We ran RPBE on rescaled r²SCAN geometries on O trapped at a vacancy of Si in vanadium disilicide (P6$_2$22, hexagonal) (remark: not checked against measurements) and found that its log10 of the vacancy concentration per host atom required to trap 50% of the O at 100 °C is -25.6, its log10 of the vacancy concentration per host atom required to trap 50% of the O at 400 °C is -14.3 and its log10 of the vacancy concentration per host atom required to trap 50% of the O at 800 °C is -9.0.